Calculations on TaSiAs (P4/nmm, No. 129) with r2SCAN with spin–orbit coupling (remark: The undoped crystal's own electrons and holes change the coefficient by 10 μV/K or more up to 10²¹ per cm³ at 300 K, up to 10²¹ at 600 K and up to 10²¹ at 900 K, and the second set's often at heavier doping and lower temperature too. Those values hang on the overlap, and on giving electrons and holes the same relaxation time. r2SCAN can close a real gap. HSE06 gives these bands no gap) yield an undoped electrical conductivity over relaxation time along the a axis at 300 K of 96 ×10¹⁸ per Ω m s, an undoped electrical conductivity over relaxation time along the a axis at 600 K of 110 ×10¹⁸ per Ω m s, an undoped electrical conductivity over relaxation time along the a axis at 900 K of 120 ×10¹⁸ per Ω m s, an intrinsic σ/τ along c at 300 K of 110 ×10¹⁸ per Ω m s, an intrinsic σ/τ along c at 600 K of 120 ×10¹⁸ per Ω m s and an intrinsic σ/τ along c at 900 K of 120 ×10¹⁸ per Ω m s.
Calculations on Sr5As4 (Cmce, No. 64) with HSE06 with spin–orbit coupling yield an undoped electrical conductivity over relaxation time along the a axis at 600 K of 4.6e-05 ×10¹⁸ per Ω m s, an undoped electrical conductivity over relaxation time along the a axis at 900 K of 0.0016 ×10¹⁸ per Ω m s, a conductivity-to-relaxation-time ratio (undoped, b direction, 600 K) of 0.00078 ×10¹⁸ per Ω m s, a conductivity-to-relaxation-time ratio (undoped, b direction, 900 K) of 0.035 ×10¹⁸ per Ω m s, an intrinsic σ/τ along c at 600 K of 0.0012 ×10¹⁸ per Ω m s and an intrinsic σ/τ along c at 900 K of 0.051 ×10¹⁸ per Ω m s.